First-principles data

Formula; Space group; Case; Theory; Remark; Result
Tl4Bi; P-3m1; -; HISS; -; lowest zone-center optical phonon frequency (negative if imaginary) 19.84 cm^-1
ordered Mg0.8Zn0.2S; No. 119; -; r²SCAN; -; average electron effective mass 0.27 m₀
Li5CuO4; C2/m; -0.5% biaxial strain in the (100) plane; HSE; -; "maximum distance from O to its first-shell neighbors 1.965 Å; out-of-plane strain normal to (100) 0.377 %"
YSc6InN8; Cmmm; -; r²SCAN; -; harmonic average of the effective mass of holes over crystal directions 0.419 m₀
Ba2SrRuO6; I4/m; -0.5% biaxial strain in the (001) plane; SOGGA11; not the ground state; "electronic density of states near the Fermi level (within about 0.2 eV) 0.579 states/eV per atom; spin polarisation near the Fermi level 96.04 %; largest single-site spin moment (m_max) 1.252 μB; total energy per atom referenced to zero strain 0.567 meV atom⁻¹; direction-averaged in-plane stress σ_ip (positive for tension) -0.683 GPa"
AsPZn; No. 8; constrained to the HgAsP lattice; GGA-PBEsol; -; "avg. NN distance r_NN 2.631 Å; mean bond length between the Zn site and its 12 nearest neighbours 3.440 Å"
cadmium mercury zinc telluride CdHg2ZnTe4; No. 115; +2% (110) biaxial strain, out-of-plane dimension fixed; HSE; without LO-TO splitting; maximum zone-center phonon frequency (no LO-TO splitting) 166 cm^-1
strontium calcium fluoride SrCa2F6; No. 162; -; WC; -; calculated minimum direct band gap 6.809 eV
intermetallic CuPt; No. 129; -; TM; -; mean atomic volume 13.2 Å³ per atom
SSe2Si2Te; No. 8; -; HSE06+D3(BJ); -; mean atomic volume 27.5 Å³ per atom
AlCo2NiPtSi; No. 24; -1.5% equibiaxial strain in (100); PET-OMAD-S (machine-learned potential); -; lowest zone-center optical phonon frequency (negative if imaginary) 85.18 cm^-1
C3HfSi2; No. 156; -; WC; -; heat of formation -0.09 eV/atom
cesium yttrium indium iodide CsYIn2I6; No. 146; -; r²SCAN; -; heat of formation -1.35 eV/atom
intermetallic Ti2RuZn; No. 123; -1% strain applied along the [001] axis; r²SCAN; -; "electronic density of states near the Fermi level (within about 0.2 eV) 0.394 states/eV per atom; ⟨v_F⟩ 3.397 10⁵ m/s; total energy per atom referenced to zero strain 0.582 meV atom⁻¹; stress along the uniaxial loading direction (positive for tension) -1.339 GPa"
Cd3PbS2Se2; No. 5; -; DFT-LDA; -; average electron effective mass 0.48 m₀
rock-salt hafnium monocarbide; No. 225; -; TM; -; electronic density of states near the Fermi level (within about 0.2 eV) 0.138 states/eV per atom
AlIr4Si2SnSr4; No. 107; -; r²SCAN; -; "electronic density of states near the Fermi level (within about 0.4 eV) 0.486 states/eV per atom; highest zone-center phonon frequency of the computed cell 365.9 cm^-1; mixing energy relative to Sr2Ir2AlSi and Sr2Ir2SnSi in the P4mm structure 1.630 meV atom⁻¹"
BrLaLiN; No. 160; -; r²SCAN; -; average electron effective mass 0.45 m₀
Hf2SnSSe5; P3m1; +1.6% uniaxial strain along [11-20]; r2SCAN+D3(BJ); -; lowest zone-center optical phonon frequency (negative if imaginary) 17.15 cm^-1
yttrium scandium aluminum nitride YScAl2N4; No. 10; +3.6% (001) biaxial strain, out-of-plane dimension fixed; r²SCAN; -; "total energy per atom referenced to zero strain 44.11 meV atom⁻¹; direction-averaged in-plane stress σ_ip (positive for tension) 17.40 GPa"
intermetallic VWCr2; No. 225; -; r²SCAN; -; "single-crystal elastic constant C44 87.93 GPa; isotropic Poisson ratio (VRH) 0.315; v_L (polycrystal) 6.258 km/s; v_t (polycrystal) 3.252 km/s; θ_D^el 461.6 K"
yttrium vanadium bismuth oxide Y2VBiO8; No. 119; -; GGA-PBEsol; -; "lowest zone-center optical phonon frequency (negative if imaginary) 32.05 cm^-1; mean clamped-ion dielectric constant 4.676; isotropically averaged refractive index n(λ → ∞) 2.162"
CHf2N3Ti2; No. 156; -; GGA-PBEsol; -; "single-crystal elastic constant C33 584.2 GPa; single-crystal elastic constant C44 103.9 GPa; isotropic Poisson ratio (VRH) 0.262; v_L (polycrystal) 6.877 km/s; v_t (polycrystal) 3.908 km/s; θ_D^el 589.1 K"
rubidium zinc fluoride Rb3ZnF6; No. 2; -; PET-MAD-S 1.6 (machine-learned potential); -; mean atomic volume 18.1 Å³ per atom
strontium silver phosphide SrAg2P4; No. 139; -; DFT-LDA; -; electronic density of states near the Fermi level (within about 0.2 eV) 0.368 states/eV per atom
zirconium titanium lead nitride ZrTiPbN2; No. 63; -; r²SCAN; without LO-TO splitting; maximum zone-center phonon frequency (no LO-TO splitting) 822 cm^-1
MgMn2Se2Te; No. 44; -; PBEsol+DMFT; not the ground state; calculated bandgap energy 2.39 eV
AsCa4Ge; No. 123; -; r²SCAN; -; ρ_0 × λ (∥ c) 26.18 10⁻¹⁶ Ω m²
AsGaIn2N2; No. 156; -; SCAN; -; electronic density of states near the Fermi level (within about 0.2 eV) 0.082 states/eV per atom
Ag4GeS6Ti; No. 1; -; r2SCAN0; -; mean atomic volume 22.5 Å³ per atom
Au4CaSrY2Zn4; No. 12; +1.2% equibiaxial strain in (001); r²SCAN; without LO-TO splitting; maximum zone-center phonon frequency (no LO-TO splitting) 183 cm^-1
GeS3Se7Zr4; No. 156; -; HSE06+D3(BJ); -; heat of formation -1.36 eV/atom